| formula | space group | functional | remark | energy of formation [eV per atom] |
|---|---|---|---|---|
| Cs3KAg4F12 | P422 | LAK | doubtful: it includes the strain energy of another functional's geometry | -2.23 |
| Mg₂ScZn | I4/mmm | r2SCAN+D3(BJ) | doubtful: it includes the strain energy of another functional's geometry | -0.20 |
| Ag₄CuIn | P4/mmm | LDA | doubtful: it includes the strain energy of another functional's geometry | 0.05 |
| Pd₈Al | I4/mmm | MACE-MPA-0 (machine-learned potential) | - | -0.30 |
| Zr₂MnRh | P4/mmm | MACE-MPA-0 (machine-learned potential) | - | -0.49 |
| MgSc3Ru2 | P4/mmm | r2SCAN | - | -0.51 |
| Sc2Sb | P4/nmm | HSE06 | doubtful: it includes the strain energy of another functional's geometry | -0.91 |
| RuIrCuAl | P4mm | r2SCAN+D3(BJ) | - | -0.21 |
| BaLa₅Sb₆ | C2/m | BLYP | doubtful: it includes the strain energy of another functional's geometry | -1.24 |
| HfPdSi | Pnma | r2SCAN | - | -0.99 |
| Tl₂TeCl₂Br₄ | C2/m | r2SCAN+rVV10 | - | -0.94 |
| YCuP | I41md | WC | doubtful: it includes the strain energy of another functional's geometry | -1.09 |